Simulation summary

aqueous conversion of [Sr(H3SiO4)(H2O)6]⁺ (distorted dodecahedral, singlet, ligand bound by 1 O and 1 OH, protonated at O ×2 and coordinated O) to [Sr(H3SiO4)(H2O)6]⁺ (pentagonal bipyramidal, singlet, ligand bound by 1 O, protonated at O ×3), ligand, in any protonation state: silicate by LC-ωPBE-D3(BJ)/SMD//B3LYP-D4 with no outer waters (remark: not checked against measurements) → change in standard Gibbs free energy at 25 °C 9.1 kJ/mol
aqueous conversion of [Sn(OH)(H2O)3]⁺ (distorted seesaw, singlet) to [Sn(OH)(H2O)4]⁺ (square pyramidal, singlet), balanced by liquid water by LC-ωPBE-D3(BJ)/SMD//B3LYP-D4 with no outer waters (remark: not checked against measurements) → change in standard Gibbs free energy at 25 °C 13.6 kJ/mol
aqueous conversion of [MnCl2(H2O)4] (octahedral, sextet) to [MnCl2(H2O)2] (tetrahedral, sextet), balanced by liquid water by PBE0-D3(BJ)/SMD//B3LYP-D4 with no outer waters (remark: not checked against measurements) → change in standard Gibbs free energy at 25 °C -3.9 kJ/mol
aqueous conversion of [Si(C3H2O4)(C3H3O4)(OH)(H2O)2] (octahedral, singlet, ligand bound by 3 carboxyl O, protonated at carboxyl O) to [Si(C3H3O4)2(OH)2] (tetrahedral, singlet, ligand bound by 2 carboxyl O, protonated at carboxyl O ×2), balanced by liquid water; ligand, in any protonation state: malonate by ωB97M-V/SMD//B3LYP-D4 with 12 explicit outer waters and a learned potential's vibrations (remark: not checked against measurements; unsure by about 10 kJ/mol) → change in standard Gibbs free energy at 25 °C 12.0 kJ/mol
aqueous conversion of [Ga(C10H12N2O8)]⁻ (distorted octahedral, singlet, ligand bound by 2 amine N and 4 carboxyl O) to [Ga(C10H12N2O8)(H2O)]⁻ (octahedral, singlet, ligand bound by 2 amine N and 3 carboxyl O), balanced by liquid water; ligand, in any protonation state: ethylenediaminetetraacetate by ωB97M-V/SMD//B3LYP-D4 with no outer waters (remark: not checked against measurements) → change in standard Gibbs free energy at 25 °C 27.6 kJ/mol
aqueous conversion of [Bi(C3H4N2)(H2O)7]³⁺ (dodecahedral, singlet, ligand bound by 1 ring N, protonated at ring N) to [Bi(C3H4N2)(H2O)6]³⁺ (pentagonal bipyramidal, singlet, ligand bound by 1 ring N, protonated at ring N), balanced by liquid water; ligand, in any protonation state: imidazole by LC-ωPBE-D3(BJ)/SMD//B3LYP-D4 with no outer waters (remark: not checked against measurements) → change in standard Gibbs free energy at 25 °C 2.5 kJ/mol
aqueous conversion of [Ni(C6H5O3)(H2O)4]⁺ (octahedral, triplet, ligand bound by 1 carbonyl O and 1 phenolic O) to [Ni(C6H5O3)(H2O)3]⁺ (square pyramidal, triplet, ligand bound by 1 carbonyl O and 1 phenolic O), balanced by liquid water; ligand, in any protonation state: maltolate by PBE0-D3(BJ)/SMD//B3LYP-D4 with no outer waters (remark: not checked against measurements) → change in standard Gibbs free energy at 25 °C 15.6 kJ/mol
aqueous conversion of [Cd(C3H4N2)(H2O)5]²⁺ (octahedral, singlet, ligand bound by 1 ring N, protonated at ring N) to [Cd(C3H4N2)(H2O)6]²⁺ (pentagonal bipyramidal, singlet, ligand bound by 1 ring N, protonated at ring N), balanced by liquid water; ligand, in any protonation state: pyrazole by LC-ωPBE-D3(BJ)/SMD//B3LYP-D4 with no outer waters (remark: not checked against measurements) → change in standard Gibbs free energy at 25 °C 13.9 kJ/mol
aqueous conversion of [Fe(C4H3O6)(H2O)3] (octahedral, sextet, ligand bound by 1 alcohol O and 2 carboxyl O, protonated at alcohol O) to [Fe(C4H4O6)(OH)(H2O)4] (octahedral, sextet, ligand bound by 1 carboxyl O, protonated at alcohol O ×2), balanced by liquid water; ligand, in any protonation state: L-tartrate by LC-ωPBE-D3(BJ)/SMD//B3LYP-D4 with no outer waters (remark: not checked against measurements) → change in standard Gibbs free energy at 25 °C 39.5 kJ/mol
the aqueous conversion of [Ga(H3SiO4)(OH)(H2O)4]⁺ (octahedral, singlet, ligand bound by 1 O, protonated at O ×3) to [Ga(H3SiO4)(OH)(H2O)3]⁺ (trigonal bipyramidal, singlet, ligand bound by 1 O, protonated at O ×3), balanced by liquid water; ligand, in any protonation state: silicate by LC-ωPBE-D3(BJ)/SMD//B3LYP-D4 with no outer waters (remark: not checked against measurements) → change in standard Gibbs free energy at 25 °C 0.5 kJ/mol
aqueous conversion of [Ni(C6H15NO3)(H2O)2]²⁺ (octahedral, triplet, ligand bound by 3 alcohol OH and 1 amine N, protonated at coordinated alcohol O ×3) to [Ni(C6H15NO3)(H2O)4]²⁺ (octahedral, triplet, ligand bound by 1 alcohol OH and 1 amine N, protonated at alcohol O ×2 and coordinated alcohol O), balanced by liquid water; ligand, in any protonation state: triethanolamine by ωB97M-V/SMD//B3LYP-D4 with 12 explicit outer waters and a learned potential's vibrations (remark: not checked against measurements; unsure by about 10 kJ/mol) → change in standard Gibbs free energy at 25 °C 43.0 kJ/mol
aqueous conversion of [Zn(C2H2N3)(H2O)5]⁺ (octahedral, singlet, ligand bound by 1 ring N) to [Zn(C2H3N3)(OH)(H2O)2]⁺ (tetrahedral, singlet, ligand bound by 1 ring N, protonated at ring N), balanced by liquid water; ligand, in any protonation state: 1,2,4-triazole by LC-ωPBE-D3(BJ)/SMD//B3LYP-D4 with no outer waters (remark: not checked against measurements) → change in standard Gibbs free energy at 25 °C -13.1 kJ/mol
aqueous conversion of [Ni(HO2)(OH)(H2O)4] (octahedral, triplet, ligand bound by 1 O, protonated at O) to [Ni(HO2)(OH)(H2O)3] (square pyramidal, triplet, ligand bound by 1 O, protonated at O), balanced by liquid water; ligand, in any protonation state: peroxide by LC-ωPBE-D3(BJ)/SMD//B3LYP-D4 with no outer waters (remark: not checked against measurements) → change in standard Gibbs free energy at 25 °C 10.6 kJ/mol
aqueous conversion of [Fe(NH2OH)3(H2O)3]³⁺ (octahedral, sextet, ligand bound by 3 O on N, protonated at amine N ×3) to [Fe(NH2OH)3(H2O)3]³⁺ (octahedral, doublet, ligand bound by 3 O on N, protonated at amine N ×3), ligand, in any protonation state: hydroxylamine by LC-ωPBE-D3(BJ)/SMD//B3LYP-D4 with no outer waters (remark: not checked against measurements) → change in standard Gibbs free energy at 25 °C 58.0 kJ/mol
aqueous conversion of [Hf(CH3O3S)(OH)3(H2O)2] (distorted octahedral, singlet, ligand bound by 1 sulfuryl O) to [Hf(CH3O3S)(OH)3(H2O)] (octahedral, singlet, ligand bound by 2 sulfuryl O), balanced by liquid water; ligand, in any protonation state: methanesulfonate by LC-ωPBE-D3(BJ)/SMD//B3LYP-D4 with no outer waters (remark: not checked against measurements) → change in standard Gibbs free energy at 25 °C 13.8 kJ/mol
aqueous conversion of [Ru(C6H6O7)(H2O)4]⁺ (octahedral, doublet, ligand bound by 1 alcohol O and 1 carboxyl O, protonated at carboxyl O ×2) to [Ru(C6H6O7)(H2O)3]⁺ (octahedral, doublet, ligand bound by 1 alcohol O and 2 carboxyl O, protonated at carboxyl O ×2), balanced by liquid water; ligand, in any protonation state: citrate by r2SCAN-D4/SMD//B3LYP-D4 with no outer waters (remark: not checked against measurements) → change in standard Gibbs free energy at 25 °C -10.0 kJ/mol